crystal, symmetry, system, method, "distance from the Co atom to its nearest neighbour, Se (charge 0) [Å]", displacement of the Co atom from the lattice site (charge 0) [Å]
MgZn7Se8, F-43m, "Co on Mg's site, an ordered alloy", DFT-HSE06, 2.44, 0.01